First-principles data

Compound & Functional & Remark & Shortest Cu-Cu contact [angstrom] \\
\hline
the Σ17 (334)[1-10] symmetric tilt grain boundary in fcc Cu & r2SCAN meta-GGA & a lower structure may exist; may depend on the cell's size & 2.36 \\